{"compound": "ZnNaSO4F", "space_group": "C2/c, No. 15", "system": "Se substitutional on O (Se_{O}) (site 2 of 2), substituted fraction x = 1/16", "method": "DFT-r2SCAN", "energy of substitution [eV]": 3.7}
{"compound": "MoNb2Se2Te4", "space_group": "P3m1, No. 156", "system": "P substitutional on Se (P_{Se}) (site 1 of 2), substituted fraction x = 1/8", "method": "MS-B86bl", "remark": "doubtful: it includes the strain energy of another functional's geometry", "energy of substitution [eV]": 1.1}
{"compound": "Sn2Zr6O", "space_group": "P4/mnc, No. 128", "system": "Hf substitutional on Zr (Hf_{Zr}) (13-fold site), substituted fraction x = 1/24", "method": "r2SCAN+SOC", "remark": "doubtful: it includes the strain energy of another functional's geometry", "energy of substitution [eV]": 0.3}
{"compound": "Sc2ZnGa", "space_group": "P4/mmm", "system": "Si substituting for Ga, 1 in 8", "method": "PET-OMat-S (machine-learned potential)", "energy of substitution [eV]": -0.1}